First-principles data

1. Nb2TlPS10 in Pc, no. 7: DFT-HSE06 calculated Eg (direct) 2.17 eV, calculated SOC-corrected band gap 2.06 eV, calculated minimum vertical band gap in the presence of SOC 2.10 eV
2. Y2O2IBr in P4mm, no. 99: DFT-HSE06 calculated Eg (direct) 4.77 eV, calculated SOC-corrected band gap 4.41 eV, calculated minimum vertical band gap in the presence of SOC 4.42 eV